DFT results

rev-vdW-DF2 predicts that the reaction HCOOH* → CHOH* + O* on Mo(110) precovered with 1.1 PhMe per nm² (1.75 nm² cell) (remark: not checked against measurements) has a reaction energy E_rxn, non-interacting separate adsorbates of -1.03 eV.